First-principles data

| Compound | Space group | Method | Remark | Result |
|---|---|---|---|---|
| Fe1 Mn4 Pd3 | No. 47 | GGA-PBEsol | - | density 9.087 g/cm³; mean distance to the nearest neighbour 2.555 Å; lattice constant a 3.083 Å; lattice constant b 4.207 Å; lattice constant c 8.380 Å; mean distance from the Pd site to its first shell of neighbours 2.703 Å |
| Be1 Hg2 Te3 | No. 139 | MACE-MPA-0 (machine-learned potential) | without LO-TO splitting | top optical phonon 349 cm-1 |